DFT results

SevenNet-0 (machine-learned potential) gives TlRb2NaBr6 (space group #148) (remark: doubtful: the cell is unstable against strain in DFT) a B_0 of 14 GPa.

PBEsol predicts that Mg2CdZnSe4 (space group P3m1) has a B_0 of 52 GPa.

HSE06 predicts that Zn2PdBaSi (space group #107) has a B_0 of 66 GPa.

PBEsol predicts that Ga4Al3As7 (space group R3m) has a B_0 of 71 GPa.

PBEsol gives Hf4AlC2Se (space group P-6m2) a B_0 of 155 GPa.

Stillinger-Weber (force field) predicts that Hg3ZnSSe2Te (space group #25) has a B_0 of 59 GPa.

PET-OMat-S (machine-learned potential) predicts that NiLaSc2 (space group #99) has a B_0 of 52 GPa.

PBEsol gives Ga2RbKF6 (space group #1) a B_0 of 19 GPa.

PBEsol predicts that Y2SrO4 (space group #63) has a B_0 of 127 GPa.

PBEsol gives Rb2TeBr4I2 (space group #87) a B_0 of 11 GPa.

PBEsol gives CuPdBa2 (space group #38) a B_0 of 27 GPa.

PET-MAD-S 1.6 (machine-learned potential) predicts that RuNbAs (space group #216) has a B_0 of 172 GPa.

PBEsol predicts that Ru4CrMn3 (space group #229) has a B_0 of 252 GPa.

SevenNet-0 (machine-learned potential) predicts that Bi4Y4Gd3La (space group #12) has a B_0 of 57 GPa.

PBEsol predicts that Pt2TaMg (space group #123) has a B_0 of 181 GPa.

PBEsol gives Cu4TaMg (space group #216) a B_0 of 153 GPa.

PBEsol predicts that YSc3Al4Si4 (space group Cm) has a B_0 of 100 GPa.

MACE-MPA-0+D3(BJ) (machine-learned potential) predicts that SnAl2SrO6 (space group #148) has a B_0 of 115 GPa.

PBEsol gives RuCuSc2 (space group #123) a B_0 of 128 GPa.

PBEsol predicts that SnAuNi2 (space group #225) has a B_0 of 174 GPa.

PET-OMAD-S (machine-learned potential) predicts that Cu4SrBaO4 (space group #119) has a B_0 of 75 GPa.

PBEsol predicts that Ba2SbAsO6 (space group #225) has a B_0 of 142 GPa.

PET-OMAD-S (machine-learned potential) predicts that ZnCuMg (space group #107) has a B_0 of 74 GPa. As measured, ZnCuMg (phase not stated) has a bulk modulus of 58 GPa.

PBEsol gives HfK2H6 (space group #189) a B_0 of 39 GPa.